Computed values

[rev-vdW-DF2] the coincidence interface of Ir(111) with two sheets of graphene, matched at 13:16 surface cells, rotated by 13.9°, graphene strained by -0.5% and -0.5% (remark: the same calculation in r2SCAN missed its lab check; an idealized interface): work of adhesion (W_adh) = 0.42 J m⁻²
[ωB97M-V/C-PCM//B3LYP-D4] the aqueous cleavage of the Si-O bond of Si(OSiH3)(OH)2-OSiH3 (a cluster model of SiO2) by water (helped by ethylenediamine), 3 further explicit waters, etchant at 1 mol/L, associative path (remark: this method missed its lab check): Gibbs free energy barrier at 25 °C (largest rise from the reactants or any preceding minimum) = 54.0 kJ/mol, log10 of the Eyring rate constant per bond (s⁻¹) at 25 °C and 1 M etchant = 3.3
[LAK on r²SCAN geometries] a-InGaZnO₄ at a low density of 5.53 g/cm³, H atom (neighbours Ga at 1.72 Å (which has 4 O), Zn at 1.78 Å (3 O); nearest O at 2.64 and 2.66 Å) at an O vacancy holding one H (charge +1; as H on metal; the missing O was bonded to 1 Ga and 3 Zn; nearest metals Ga at 1.9 Å, Zn at 2.1 Å, Zn at 2.7 Å, Zn at 3.3 Å and Zn at 3.4 Å) (remark: such values missed their lab check, which had only other elements; a learned potential made the glass; the sign means little, as η is near 1): ²H QCC (C_Q) = -0.037 MHz, quadrupole asymmetry parameter η = 0.92
[spin-polarized r²SCAN+rVV10 on geometries relaxed without spin] MFM capacitor at V = 0 (film: Pca21 Hf₀.₅Zr₀.₅O₂ (001), both electrodes: TiN (111) with Ti termination), 8 cation planes thick, ordered alloy, rock-salt TiN strained to fit the film, abrupt single-domain model, polarization counted from cubic fluorite, with Ti in place of all the outermost cations at its top interface, polarized away from the top interface (remark: the same calculation in HSE06 missed its lab check; the film became distorted at an interface): electron Schottky barrier height with polarization pointing away from the interface = 1.29 eV, n-type SBH (polarization into the interface) = 0.47 eV, p-type Schottky barrier with polarisation pointing away from the interface = 3.29 eV, hole Schottky barrier height with polarization pointing toward the interface = 4.10 eV
[HSE06 hybrid DFT] Σ9 (771)/(-5-57)[1-10] asymmetric tilt grain boundary in diamond-cubic Si (remark: not checked against measurements; a lower structure may exist; may depend on the cell's size): σGB (grain boundary energy) = 0.514 J m⁻²
[B2GP-PLYP-D3(BJ)//ωB97X-D3(BJ)] the gas-phase dissociative electron attachment e⁻ + NbO(OH) → NbO + OH⁻ (remark: not checked against measurements): 0 K thermochemical limit for the reaction = 2.95 eV
[HSE06 hybrid DFT] an O vacancy near the interface of amorphous Al2O3 on amorphous In3GaZn2O8, 3.3 Å into the amorphous Al2O3 from interface 1, at a site bonded to 4 Al (remark: one site in one model; one charge is only metastable; not converged with the cell's size; a lower structure may be missing; this method missed its lab check): E(+2/0) − EV, with EV of amorphous In₃GaZn₂O₈ = 3.80 eV, Ec − E(+2/0), amorphous In₃GaZn₂O₈ = -1.54 eV, E(+2/0) − EV, with EV of amorphous Al₂O₃ = 3.80 eV, Ec − E(+2/0), amorphous Al₂O₃ = 1.64 eV
[rev-vdW-DF2] CH₂CHC/ScSi(010) (Sc/Si-terminated, axis convention c < a < b) (remark: this method missed its lab check): E_f (vs. CH₄(g), H₂(g)) = 3.25 eV
[RPBE//r²SCAN+rVV10] fluorinated m-HfO₂(1̄11), F areal density 18.3 × 10¹⁴ cm⁻², reaction Hf* + 4 F* + 3 H(Me2amd)(g) → Hf vacancy + HfF(Me2amd)3(g) + 3 HF(g) (Me2amd = N,N'-dimethylacetamidinate) at a top Hf atom (originally bonded to already come out onto the surface, 6.3 Å from its site, and has 6 F), rebuilt surface geometry, in-plane cell area 1.31 nm² (remark: r2SCAN+rVV10 missed its lab check on which materials etch; the surface has many rebuilt forms, and lower ones may exist; the surface is metastable, as it has a lower form): ΔE_rxn per atom removed (overall reaction) = 3.43 eV
[LAK on r²SCAN geometries] amorphous In-Ga-Zn oxide (In:Ga:Zn = 1:3:2), O atom (bonded to 2 In and 1 Ga; 2.57 Å from the defect) at an O vacancy (charge +2; the missing O was bonded to 1 In and 2 Ga; nearest metals Ga at 2.3 Å, In at 2.3 Å, Ga at 2.8 Å, Ga at 3.2 Å and Ga at 3.2 Å) (remark: such values missed their lab check; a learned potential made the glass): ¹⁷O quadrupolar coupling constant C_Q = 6.17 MHz
[rev-vdW-DF2] hfac adsorbed on Cu(111), hfac: hexafluoroacetylacetonate (remark: this method missed its lab check): reaction energy of formation from gaseous H₂O, CH₄, HF and H₂ = 9.38 eV
[r²SCAN ΔSCF on r²SCAN+rVV10 geometries] 0.25 ML O(hcp)/Ru(0001)-(2×2), C atom (bonded to 3 H and C; 5.5 Å above the adsorbate-free surface's top heavy atom; one of 3 alike) of intact adsorbed Si(OEt)4, adsorbate coverage of 0.99 per nm² (remark: its lab check passed, but had no case like this; the hole is probably overscreened in this small cell; a charge-transfer final state, so the main line may lie higher): C 1s binding energy (referenced to the Fermi level, calibrated to one measured line) = 286.38 eV
[a collision-limit estimate on PBE0-D3(BJ)] the gas-phase reaction YCl3(PMe3) → YCl3 + PMe3 (remark: not checked against measurements): upper bound on log10(k∞/s⁻¹) at 200 °C = 1.7, upper bound on log10(k∞/s⁻¹) at 300 °C = 4.6, upper bound on log10(k∞/s⁻¹) at 400 °C = 6.6
[HSE06 ΔSCF on r²SCAN+rVV10 geometries] α-cristobalite SiO2(101) with 4.9 single silanols per nm², W atom (in Cl3HOW; bonded to O and 3 Cl, and to 2 O of the surface) of the adsorbed product of the step O-WCl4* + H2O → O-WCl3(OH)* + HCl (earlier: WCl5 binds at O-H and loses Cl as HCl), coverage 0.61 per nm² (remark: its lab check passed, but had no case like this; its calibration, in a metal, may not carry over; the product may have lower forms; about the mean of a spin-split line; functionals disagree widely; less sure for a transition metal in a compound): BE(W 4f7/2) relative to E_vac of the surface prior to adsorption (single-line experimental calibration) = 41.78 eV
[r²SCAN on r²SCAN+rVV10 geometries] Al impurity replacing Hf at the 180° DW on (010) in the polar o-phase (Pca2_1) of Hf₀.₅Zr₀.₅O₂, with the tetragonal pattern kept and the polar layers in register, cations ordered in planes that alternate along c, at -2% biaxial strain across the polar axis, charge -1, defect at (0, 0, 0) of the non-polar parent's cell, one defect per 53 Å² of wall, wall moving with oxygen staying in its cation tetrahedron (remark: not checked against measurements): energy barrier for moving the defect-free domain wall over the same wall area = 0.078 eV
[rev-vdW-DF2 with HSE06 band edges] zinc-blende GaP in F-43m, Al on Ga's site, with the pure elements as reservoirs (remark: not checked against measurements): E_form (EF at midgap) = -0.47 eV, lowest-formation-energy charge state at midgap = 0.00 e
[PBEsol ΔSCF on HSE06 geometries] β-Ga₂O₃(2̄01) capped with amorphous Al₂O₃, Ga atom (bonded to 1 H at 1.74 Å and 3 O at 1.79 to 1.82 Å; bonded to the added H; 0.6 Å into the β-Ga2O3 from the interface) at an O vacancy with added H (charge +1; 1.0 Å into the β-Ga2O3 from the interface) in a stack (remark: atoms' shifts narrowly missed their lab check; one small model of the interface; the glass has partly ordered): core-level Ga 2p binding-energy shift (relative to the mean line inside the β-Ga2O3 without the defect) = 0.56 eV, initial-state part of the Ga 2p shift (relative to the mean line inside the β-Ga2O3 without the defect) = 0.94 eV, final-state (screening) part of the Ga 2p shift (relative to the mean line inside the β-Ga2O3 without the defect) = -0.38 eV
[r²SCAN+rVV10] (001)-oriented polar orthorhombic Hf₀.₅Zr₀.₅O₂ (space group Pca2_1) between short-circuited (110)-oriented molybdenum electrodes, 8 cation planes thick, ordered alloy, bcc Mo strained to fit the film, abrupt single-domain model, polarization counted from cubic fluorite, with Al in place of all the outermost cations and 1/2 O removed for each outermost cation at its top interface, polarized toward the top interface, planes counted from the interface that the polarization points away from (remark: not checked against measurements): average Bader charge of the cations in cation plane 7 = 2.66 e, average Bader charge of the cations in cation plane 8 = 2.03 e
[transition-state theory on r²SCAN+rVV10 (no better than guessing on published processes)] Cu(111) (clean) vs. a-Al₂O₃ (7.2 OH nm⁻²), initial uptake of isopropoxodimethylaluminium after the inhibitor acetic acid (100 Pa; a layer with a one-molecule gap in each cell wherever it stays), under 10 Pa of precursor (remark: this method missed its lab check on sticking probabilities; first steps on ideal surfaces, not a film's selectivity; one patch of a glass that a learned potential made; the limits are for a further step that takes 1 s or no time; the slab has a lower form; this approach missed its lab check on selectivity; uptake on Al2O3 may be too low; uptake on Cu(111) may be too low): lower bound on log10 of the ratio of uptake rates, Cu(111) to Al₂O₃, at 150 °C = 0.0, upper limit of log10 of the uptake rate on Cu(111) over that on Al₂O₃ at 150 °C = 7.1
[r²SCAN-D4/SMD//B3LYP-D4] aqueous cleavage of the Si-O bond of SiH-O at a corner of the cage Si4O6, whose other corners bear H (a cluster model of hydrogen silsesquioxane) by F⁻, 3 added explicit waters, c(etchant) = 1 mol/L, along the associative path (remark: this method missed its lab check; no saddle was found, so a constrained structure stands in for it; in ωB97M-V/SMD it lies below a neighboring minimum, so is no barrier from that side): Gibbs energy of activation Δ‡G for TS1 measured from the isolated reactants (formation of the Si-F bond, 25 °C) = 36.1 kJ/mol
[ωB97M-V//ωB97X-D3(BJ)] dissociative (e,2e) reaction of gas-phase TeOF₃ leading to neutral TeOF₂ and the F⁺ ion (remark: not checked against measurements): 0 K thermochemical limit for the reaction = 19.36 eV
[LAK on r²SCAN geometries] amorphous In-Ga oxide (In:Ga = 1:1), O atom (bonded to 3 In and 1 Ga; 2.96 Å from the defect) at interstitial H (charge +1; as a hydroxyl; nearest metals In at 2.7 Å, In at 2.7 Å, In at 2.9 Å, Ga at 2.9 Å and In at 3.0 Å) (remark: such values missed their lab check; a learned potential made the glass): ¹⁷O quadrupolar coupling constant C_Q = 1.23 MHz
[DD-RSH-CAM] ferroelectric lithium metaniobate, Zn substitutional on Nb: transition level ε(2+/1+) measured from the VBM = 2.33 eV, transition level ε(2+/1+) measured down from the CBM = 3.97 eV, transition level ε(1+/0) measured from the VBM = 2.62 eV, transition level ε(1+/0) measured down from the CBM = 3.67 eV, transition level ε(0/3-) measured from the VBM = 2.62 eV, transition level ε(0/3-) measured down from the CBM = 3.67 eV
[r²SCAN+rVV10] monolayer α-In₂Se₃ (tetrahedral side up) sliding over monolayer α-In₂Se₃ (tetrahedral side down) from the AbBcA BaCcB to the AbBcA CbAaC configuration, ε_biaxial = -1%, registry given bottom first, anions in caps (remark: not checked against measurements; a layer's own planes slip at some shifts, so it may keep its form only by symmetry; a change to the β form may be easier than sliding): potential energy barrier for sliding one layer over the other = 20.35 meV per unit cell, activation energy per unit area for layer sliding = 1.478 meV/Å²